Calculated properties

r²SCAN+rVV10 predicts that C7H12O6 (P21) has a cell volume per atom of 8.1 Å^3/atom.
DFT-r2SCAN gives V6FeIn (Pm-3) an interband ε2 at 0.5 eV of 111, an interband ε2 at 0.75 eV of 77, an interband ε2 at 1 eV of 74, an interband ε2 at 1.25 eV of 50, an interband ε2 at 1.5 eV of 44 and an interband ε2 at 2 eV of 26.
DFT-r2SCAN predicts that MgVB4 (P6/mmm) has an E_f of -0.48 eV/atom.
DFT-r2SCAN gives Pd2V (Immm) a Re εr at 633 nm wavelength of 4.5 and an absorptive part ε2 of the complex permittivity for 633 nm light of 33.